Calculations on an O atom (bonded to 1 Ga and 2 Zn at 1.80 to 1.89 Å) in amorphous InGaZnO4 with a low mass density of 4.75 g cm⁻³ (defect-free, quenched sample 8) with LAK on r2SCAN geometries (remark: such values missed their lab check; a learned potential made the glass) yield a C_Q (e²qQ/h) of ¹⁷O of 3.35 MHz.